formula  symmetry  theory  remark  mean electron mass [m_e]
LuCuOS  Cmme  HSE  -  0.60
KBr2Cl  R-3m, no. 166  GGA-PBEsol  -  0.96
LiHfIrSn  F-43m  mBEEF  -  5.60
InScYN3  P3m1, no. 156  r²SCAN  -  0.49
InBiS3  Cmc21, no. 36  r2SCAN+D3(BJ)  -  0.61
Al4HgSb4S  R3m, no. 160  GGA-PBEsol  -  0.08
GaIn5As2P4  C2, no. 5  GGA-PBEsol  -  0.03
Hg4Mg2Se5Te  P3m1, no. 156  MGGAC  doubtful: the gap is so narrow that the bands may be inverted  0.09
IrKSe2  R3m, no. 160  GGA-PBEsol  -  0.33
V2LuYO8  I-4m2, no. 119  r²SCAN  -  1.17
SnCaCu2Se3S  Cm, no. 8  DFT-LDA  -  0.10
HgCdC4N4SeS3  P1, no. 1  GGA-PBEsol  -  1.58
Mg2Si2PAs3  C2, no. 5  HSE  -  0.33
InGa6N7  R3m  GGA-PBEsol  -  0.12
LiKSe  P-6m2, no. 187  GGA-PBEsol  -  0.28
MgSiAs2  Pna21, no. 33  r2SCAN+D3(BJ)  -  0.39
NaKGe2H6  Pm, no. 6  DFT-LDA  -  0.35
In5P4As  Imm2  GGA-PBEsol  -  0.03
ZnAsSe2S  P-1, no. 2  DFT-LDA  -  0.15
InTl2H3F6  C2/m, no. 12  r²SCAN  -  0.58
ScMgTlCl6  P312, no. 149  r2SCAN+SOC  doubtful  2.48
BiSc3Se4Te2  Cm, no. 8  DFT-LDA  -  0.53
Zn2CdMgO4  I-4m2, no. 119  GGA-PBEsol  doubtful: the gap is so narrow that the bands may be inverted  0.20
Ba4As2ClBr  P2/m, no. 10  r²SCAN  doubtful  0.47